Calculated properties

| Crystal | Symmetry | System | Functional | Remark | Result |
|---|---|---|---|---|---|
| Pt2Si | I4/mmm | free-standing 0.7 nm thick (001) film, 5 atomic layers, both faces Si-terminated | r2SCAN meta-GGA | - | relaxed interlayer spacing (layers 1 and 2 from the top) 1.406 Å; relaxed interlayer spacing (layers 2 and 3 from the top) 1.534 Å; relaxed interlayer spacing (layers 3 and 4 from the top) 1.534 Å |
| ordered Hf<sub>0.5</sub>Zr<sub>0.5</sub>O<sub>2</sub> | Pc | substitutional Ag impurity at the Hf site (Ag<sub>Hf</sub>), spin-polarized, total moment 2 μB at charge state +1 and 1 μB at charge state 0, not the lowest-energy structure but a metastable one at charge state 0 | DD-r²SCAN + one-dimensional multiphonon theory with HSE06 coupling | the same atoms are lower as another defect; the carrier changes its orbital on the way; the host also self-traps holes; from an extrapolated curve; such values missed their lab check badly, and real capture can be far faster | direct multiphonon capture cross-section at 300 K (hole capture at charge 0) 4.8e-15 cm² |
| α-quartz SiO<sub>2</sub>(0001) surface with 9.7 geminal silanols/nm² | - | band of the bend of OH bonded to Hf and Si (one mode per cell) at the reacting site after the step O-H* + HfCl4 → O-HfCl3* + HCl, lateral cell size 1.4 nm² | r²SCAN+rVV10 | not checked against measurements; the product may have lower forms | infrared intensity (per cell, field normal to the surface) 53 km/mol |
| GaN (gallium mononitride) | - | Li–Ge complex (Li<sub>Ga</sub>–Ge<sub>Ga</sub>), charge +1, spin 1, about C1 symmetry, nucleus: Ga with 4 N at 1.93 to 1.95 Å, 1.95 Å from the atom with the most spin | PBEsol on HSE06 geometries | the isotropic part lacks core polarization | isotropic ⁶⁹Ga hyperfine coupling a -36.0 MHz; axial ⁶⁹Ga hyperfine coupling b (A∥ = a + 2b) -0.97 MHz |
| CaO | Fm-3m | in tension along [100], other stresses relaxed | r2SCAN meta-GGA | - | volume change (at 1% tensile strain) 0.6 %; volume change (at 2.5% tensile strain) 1.5 %; volume change (at 5% tensile strain) 3.1 %; volume change (at 7.5% tensile strain) 4.7 % |
| freestanding (0001)-oriented film of wurtzite ZnO (P63mc, 7 cation layers thick) | - | 2×2 cell of 36 Å², terminated by 2 OH⁻ (positive face) and 2 H⁺ (negative face), with 1 Zn replaced by Mg in the surface cation layer at the negative face | r²SCAN+rVV10 | not checked against measurements; sensitive to the arrangement of H | change on doping in the vacuum-level step (polarization's positive face minus polarization's negative face) 0.09 eV |
| Ir (iridium) | Fm-3m | interstitial Ar atom (Ar<sub>i</sub>), at 1 bar Ar, assuming no compound formation | RPBE on rescaled r²SCAN geometries | not checked against measurements; the small cell strains the interstitial, raising its energy | log10 of the solubility in Ar atoms per host atom (100 °C) -218.1; log10 of the solubility in Ar atoms per host atom (400 °C) -124.1; log10 of the solubility in Ar atoms per host atom (800 °C) -80.5 |
| initially clean cubic TaN(100) after adsorption of 5.2 O atoms per nm² | - | removal of one surface atom as Ta(g), lateral cell area of 0.77 nm² | rev-vdW-DF2//r²SCAN+rVV10 | not checked against measurements; a rebuilt layer, which a real surface needn't reach; an upper bound; r2SCAN+rVV10's magnetism here may be an artefact; the starting surface has a lower form | removal energy (at the easiest site found, with any ligands taken from the surface) 11.20 eV |
| gas-phase ion-pair formation e⁻ + MoCp(OMe) → Mo(OMe)⁺ + Cp⁻ + e⁻ | - | - | CCSD(T)//ωB97X-D3(BJ) | not checked against measurements | thermochemical threshold energy at 0 K 9.67 eV |
| Nb<sub>3</sub>Al (triniobium aluminide) | Pm-3n | suspended (110)-oriented film, 1.01 nm in thickness,, 11 atomic planes, both surfaces ending in Nb 0.92 Å above the adjacent Al plane as cut | RPBE on rescaled r²SCAN geometries | functionals differ widely on its moments | largest atomic magnetic moment 0.00 μB |
| near-interfacial V_Si center in an Al<sub>2</sub>O<sub>3</sub>-on-Si(001) stack | - | 8.6 Å into the Si from interface 1 (upper Si(001) face against Al<sub>2</sub>O<sub>3</sub>), 4 Si-bonded site, E<sub>F</sub> at VBM(Si), Si reservoir | HISS | one site in one model; not checked against measurements | formation energy (charge -2) 6.94 eV |
| unpassivated clean AlN(10-10) surface | - | neutral P atom on N's site, 1.23 nm² slab cell | r²SCAN+rVV10 | - | Bader charge of the P atom (in the top atomic layer) -2.20 e; Bader charge of the P atom (in the second atomic layer) -2.29 e; Bader charge of the P atom (in the third atomic layer) -2.37 e; Bader charge of the P atom (in the fourth atomic layer) -2.36 e; Bader charge of the P atom (in the sixth atomic layer) -2.37 e |
| wurtzite-type GaN with strontium substituted on 4.17% and tin on 4.17% of the cation sites | - | zero external stress, single Ga<sub>44</sub>Sr<sub>2</sub>Sn<sub>2</sub>N<sub>48</sub> SQS cell, concerted ferroelectric switching via layered hexagonal geometry | DFT (PBEsol) | not checked against measurements | switching barrier 431.3 meV per formula unit; energy of the reversed state relative to the start, with the dopants left in place 3.4 meV per formula unit; spontaneous polarization (half the charge switched along c) 129.4 μC/cm² |
| amorphous InGaZnO4 (cooled at 3 K/ps) | - | O atom (bonded to 1 In, 1 Ga and 2 Zn; 3.27 Å from the defect) at an O vacancy (charge 0; the missing O was bonded to 2 In and 1 Ga; nearest metals In at 1.4 Å, In at 2.3 Å, Ga at 2.4 Å, In at 3.1 Å and Zn at 3.2 Å) | HSE06 on r²SCAN geometries | such values missed their lab check; a learned potential made the glass | quadrupole coupling C_Q of ¹⁷O 3.17 MHz |
| LiIr<sub>3</sub> | Imm2 | - | PBEsol + Boltzmann transport | the same calculation in r2SCAN missed its lab check | electron mean free path at 295 K, as ρλ over the phonon-limited resistivity (along a) 5.81 nm; electron mean free path at 295 K, as ρλ over the phonon-limited resistivity (along b) 4.46 nm; electron mean free path at 295 K, as ρλ over the phonon-limited resistivity (along c) 4.97 nm; current-weighted electron mean free path at 295 K (along a) 6.72 nm; current-weighted electron mean free path at 295 K (along b) 5.23 nm; current-weighted electron mean free path at 295 K (along c) 5.48 nm |
| m-zirconium oxide | - | Co<sub>i</sub> migration, path: the lowest for long-range travel within one plane, charge +3 | DFT (PBEsol) | a change of spin could lower the barrier; a rival form or path lies close; the supercell may bias an open shell's anisotropy; not checked against measurements | slope of the migration barrier with tensile biaxial strain in the (001) plane -24 meV/%; slope of the migration barrier with tensile strain under uniaxial stress along [100] -63 meV/% |